Computed values

Within hybrid DFT (HSE06), a substitutional nitrogen atom paired with an oxygen interstitial (N_{Si}–O_{i}) in diamond cubic silicon (in its lowest form at each charge) (remark: it may have changed its form) is found to have a change in defect formation energy at -2% biaxial strain in the (001) plane, most favorable orientation, charge state -1, Fermi level at the VBM of -454 meV.